DFT results

| Formula | Theory | Remark | Result |
|---|---|---|---|
| F-43m ZnS(110) on F-43m BN(110) | r2SCAN+rVV10 with HSE06 band edges | - | valence-band edge of the film above that of the substrate 0.86 eV; conduction-band edge of the film above that of the substrate -1.53 eV |
| strontium bismuth tantalate (100)/t-ZrO₂(001) stack | r2SCAN+rVV10 with HSE06 band edges | - | valence-band edge of the film above that of the substrate 0.38 eV; conduction-band edge of the film above that of the substrate -1.58 eV |
| lanthanum yttrium oxide (100)/niobium iron antimonide (110) stack | r2SCAN+rVV10 with HSE06 band edges | - | valence-band edge of the film above that of the substrate -3.30 eV; conduction-band edge of the film above that of the substrate 1.80 eV |
| F-43m InAs(100) on F-43m CdS(100), fit 2 | r2SCAN+rVV10 | - | valence-band edge of the film above that of the substrate 0.94 eV |
| Si₃Ge(112) [diamond structure (110)]/zinc tin phosphide (110) stack, fit 3 | r2SCAN+rVV10 with HSE06 band edges | not checked against measurements | valence-band edge of the film above that of the substrate 0.33 eV; conduction-band edge of the film above that of the substrate -0.56 eV |
| lanthanum oxytelluride (103)/potassium niobate (010) stack | r2SCAN+rVV10 with HSE06 band edges | - | valence-band edge of the film above that of the substrate 2.72 eV; conduction-band edge of the film above that of the substrate 2.05 eV |
| gadolinium titanate (110)/InGaP₂(100) [zincblende (110)] stack | r2SCAN+rVV10 with HSE06 band edges | 4f levels left out | valence-band edge of the film above that of the substrate -2.73 eV; conduction-band edge of the film above that of the substrate -0.02 eV |
| Pnma LaYO3(001) on F-43m SiC(110) | r2SCAN+rVV10 with HSE06 band edges | - | valence-band edge of the film above that of the substrate -1.68 eV; conduction-band edge of the film above that of the substrate 2.46 eV |
| silver aluminum telluride (101)/silver gallium telluride (101) stack, fit 2 | HSE06 | not checked against measurements | valence-band edge of the film above that of the substrate -0.23 eV; conduction-band edge of the film above that of the substrate 0.67 eV |
| MgAl₂Se₄(0001)/rhombohedral lanthanum aluminate (0001) stack | r2SCAN+rVV10 with HSE06 band edges | - | valence-band edge of the film above that of the substrate 1.52 eV; conduction-band edge of the film above that of the substrate -1.77 eV |
| P-4m2 InGaP2(100) [zincblende (110)] on Fd-3m Ge(110) | r2SCAN+rVV10 with HSE06 band edges | not checked against measurements | valence-band edge of the film above that of the substrate -0.95 eV; conduction-band edge of the film above that of the substrate 0.16 eV |
| cubic carbon(100)/iridium triphosphide (100) stack | r2SCAN+rVV10 with HSE06 band edges | - | valence-band edge of the film above that of the substrate -1.68 eV; conduction-band edge of the film above that of the substrate 2.93 eV |